Relaxed structures from a DFT study of the aqueous oxidation of the Si-Si bond of SiF3-Si(SiH3)2GeH3 (a cluster model of SiGe) by HO2⁻; 3 further explicit waters, multistep oxidation

They can include metastable forms and fragments. Learned potentials proposed many of the starting structures.

The reactants' complex (3 F, 1 Ge, 16 H, 5 O and 4 Si atoms, charge -1, singlet), relaxed in B3LYP-D4 in a continuum of water:
29
pbc="F F F"
F -0.786 2.294 -0.004
Si 0.228 1.573 -1.018
F 1.732 1.995 -0.618
F 0.03 2.515 -2.333
Si -0.201 -0.596 -1.73
Si -1.069 -0.426 -3.901
Si -1.716 -1.605 -0.251
Ge 1.902 -1.748 -1.747
O 0.471 0.816 2.407
O 0.542 0.184 1.095
O -2.103 1.283 2.879
O 2.13 2.872 2.269
O 0.391 -1.268 4.032
H -1.383 -1.783 -4.419
H -2.316 0.383 -3.903
H -0.081 0.216 -4.807
H -2.536 -0.577 0.439
H -2.633 -2.483 -1.027
H -1.012 -2.437 0.754
H 2.866 -1.084 -2.75
H 1.677 -3.216 -2.158
H 2.528 -1.706 -0.34
H 1.407 -0.261 1.108
H -2.602 0.855 2.168
H -1.141 1.101 2.657
H 1.497 2.092 2.325
H 2.312 2.955 1.322
H 0.415 -0.47 3.42
H -0.551 -1.471 4.131

The products' complex (3 F, 1 Ge, 16 H, 5 O and 4 Si atoms, charge -1, singlet), relaxed in B3LYP-D4 in a continuum of water:
29
pbc="F F F"
F -1.754 2.952 1.317
Si -0.458 2.072 0.83
F -0.214 1.603 2.462
F -0.722 2.624 -0.774
Si -0.853 -0.364 -1.009
Si -2.485 0.557 -2.431
Si -1.459 -2.553 -0.417
Ge 1.255 -0.406 -2.152
O -0.714 0.495 0.404
O 0.018 -1.021 3.168
O 2.206 -1.572 1.596
O 1.072 2.747 0.841
O 3.254 1.008 1.32
H -3.573 1.182 -1.63
H -1.93 1.578 -3.357
H -3.091 -0.521 -3.262
H -2.757 -2.58 0.311
H -0.427 -3.179 0.453
H -1.597 -3.379 -1.648
H 2.269 -1.354 -1.475
H 1.07 -0.886 -3.609
H 1.88 1.006 -2.191
H -0.79 -1.501 2.933
H 1.376 -1.448 2.119
H 1.914 -1.852 0.715
H 1.306 3.179 0.006
H 2.487 1.6 1.181
H -0.151 -0.094 2.896
H 2.868 0.107 1.404

An intermediate (3 F, 1 Ge, 16 H, 5 O and 4 Si atoms, charge -1, singlet), relaxed in B3LYP-D4 in a continuum of water:
29
pbc="F F F"
F 0.007 -0.116 -3.367
Si -0.947 0.065 -2.04
F -2.248 -0.936 -2.176
F -1.823 1.314 -2.807
Si -0.447 1.541 -0.26
Si 1.493 0.99 0.928
Si -0.204 3.698 -1.14
Ge -2.279 1.649 1.279
O -0.037 -1.121 -1.096
O 0.119 -2.442 -1.718
O 2.445 -3.069 -0.493
O -1.045 -2.168 1.218
O 1.38 -3.14 2.031
H 1.283 -0.172 1.829
H 2.609 0.661 0.001
H 1.937 2.135 1.772
H 0.374 4.626 -0.129
H 0.703 3.701 -2.321
H -1.514 4.258 -1.569
H -2.369 0.377 2.153
H -2.13 2.854 2.235
H -3.621 1.802 0.531
H 1 -2.702 -1.333
H 2.135 -3.086 0.449
H 3.043 -2.308 -0.546
H -1.406 -1.454 1.765
H -0.741 -1.72 0.391
H 1.8 -2.469 2.591
H 0.486 -2.768 1.82

An intermediate (3 F, 1 Ge, 16 H, 5 O and 4 Si atoms, charge -1, singlet), relaxed in B3LYP-D4 in a continuum of water:
29
pbc="F F F"
F 2.126 1.314 1.531
Si 1.363 0.082 0.655
F 0.664 -0.491 2.035
F 2.799 -0.637 0.344
Si 0.296 1.623 -0.751
Si -0.136 0.751 -2.881
Si 1.631 3.541 -0.916
Ge -1.764 2.27 0.29
O -1.354 -3.446 1.752
O -1.101 -2.61 2.93
O -1.926 -1.736 -0.061
O 0.966 -3.719 0.694
O 0.596 -1.359 -0.265
H 1.103 0.18 -3.474
H -0.625 1.826 -3.785
H -1.167 -0.318 -2.831
H 1.649 4.286 0.37
H 1.107 4.451 -1.97
H 3.032 3.186 -1.271
H -1.5 2.784 1.721
H -2.757 1.092 0.376
H -2.439 3.402 -0.515
H -0.512 -1.909 2.589
H -2.381 -0.977 0.335
H -1.792 -2.429 0.695
H 1.63 -3.773 1.398
H 0.05 -3.687 1.17
H -0.432 -1.412 -0.243
H 0.874 -2.285 0.078

An intermediate (3 F, 1 Ge, 16 H, 5 O and 4 Si atoms, charge -1, singlet), relaxed in B3LYP-D4 in a continuum of water:
29
pbc="F F F"
F 1.551 2.296 -0.73
Si -0.026 1.653 -0.915
F -0.265 2.628 -2.224
F -1.657 1.017 -1.177
Si 0.823 -0.519 -1.195
Si 0.583 -1.152 -3.437
Si 3.088 -0.612 -0.618
Ge -0.329 -2.159 0.112
O -3.52 0.533 0.681
O -2.932 1.444 1.633
O -1.525 -0.115 3.271
O 0.844 1.153 2.707
O -0.467 2.297 0.564
H -0.853 -1.195 -3.824
H 1.268 -0.189 -4.342
H 1.162 -2.5 -3.689
H 3.276 -0.14 0.782
H 3.624 -2 -0.697
H 3.921 0.242 -1.508
H 0.063 -3.585 -0.342
H 0.039 -2.043 1.608
H -1.861 -2.033 -0.012
H -2.454 0.827 2.266
H -0.621 0.257 3.113
H -1.487 -1.014 2.909
H 0.476 1.621 1.92
H 1.55 0.589 2.355
H -2.89 0.604 -0.076
H -1.38 2.095 0.866
